{"compound": "Al3ScO6", "space_group": "Cm", "method": "PBE", "energy of formation [eV per atom]": -2.88}
{"compound": "Ta5TiC6", "space_group": "P-3m1", "method": "PET-OMAD-S (machine-learned potential)", "energy of formation [eV per atom]": -0.75}
{"compound": "Al3As2Sb", "space_group": "P3m1", "method": "PET-OMat-S (machine-learned potential)", "energy of formation [eV per atom]": -0.34}
{"compound": "TaW", "space_group": "Pm-3m", "method": "LDA", "energy of formation [eV per atom]": -0.12}